Calculations on interstitial H (charge 0; spin moment 1 μB; 0.6 Å into the amorphous SiO2 from the interface; nearest its centre are H at 0.0 Å, Si at 1.5 Å and O at 2.5 Å) in a stack of SiO₂/Si₀.₇₅Ge₀.₂₅(001) stack with the Si₀.₇₅Ge₀.₂₅ coherently strained to silicon with PBEsol on HSE06 geometries (remark: atoms' shifts narrowly missed their lab check; one small model of the interface; the alloy is an ordered stand-in; includes a wider rearrangement of the stack) yield a change in initial-state O 1s binding energy caused by the defect at one atom 3.1 Å from its centre of 0.10 eV, a change in initial-state Si 2p binding energy caused by the defect at one atom 3.1 Å from its centre of -0.16 eV, a defect-induced Si 2p core-level binding energy shift (initial-state approximation, single atom at 3.2 Å from the defect centre, 3rd highest in value of 3 groups there) of -0.01 eV, a defect-induced initial-state Si 2p binding-energy shift for one atom 3.2 Å from the defect center (2nd highest value among 3 site types at that distance) of 0.07 eV, an initial-state Si 2p binding-energy shift caused by the defect (mean over 2 atoms 3.2 Å from the defect's centre, the highest in value of 3 sorts there) of 0.43 eV and a change in initial-state O 1s binding energy caused by the defect at one atom 3.5 Å from its centre of 0.03 eV.

With HSE06, we obtain for a N_3≡P configuration, P substituting for the dangling-bond Si, near the interface of Si₃N₄ on the polar Al₀.₂₅Ga₀.₇₅N faces (5.1 Å deep in a-Si₃N₄ on N-face Al₀.₂₅Ga₀.₇₅N (0001̄), interface 2) (remark: one site in one model) a M_tot (spin) for charge state -1 of 1 μ_B, a d_min of the P atom (bond to N, q = -1) of 1.673 Å, an IAO partial charge on P (charge state -1) of 0.65 e and a maximum Hirshfeld spin moment on a single atom (P), charge state -1 of 0.49 μ_B.